Calculated properties

With DFT-r2SCAN, we obtain for Sc3Co2Al4 [P-6, hexagonal] a density of states within about 0.4 eV of the Fermi energy of 0.480 states/eV per atom, a spin polarisation of the electronic states near the Fermi level of -5.47 % and a highest spin moment of any atom of 0.718 Bohr magnetons.
With vdW-DF-C09, we obtain for a (001)-oriented surface of ZrVGe [I4/mmm, tetragonal] (thickness t = 14.4 Å) a density of states within about 0.2 eV of the Fermi energy of 0.664 states/eV per atom.
With r2SCAN+SOC, we obtain for an yttrium atom occupying a tantalum lattice site in TaSn3SSe7 [P3m1, trigonal] (sublattice concentration 1/4) a density of states within about 0.4 eV of the Fermi energy of 0.147 states/eV per atom.
With rSCAN, we obtain for SrAg2Te2 [I4/mmm, tetragonal] a directional harmonic mean hole mass ⟨1/mh*⟩⁻¹ of 0.434 m₀.